Computed values

Crystal	Space group	Theory	Average atomic basin volume of lanthanum from Bader analysis [Å^3]	Average atomic basin volume of vanadium from Bader analysis [Å^3]	Average atomic basin volume of oxygen from Bader analysis [Å^3]
orthorhombic lanthanum vanadium oxide LaVO₃	Imma, no. 74	r2SCAN+U	17.5	7.5	11.8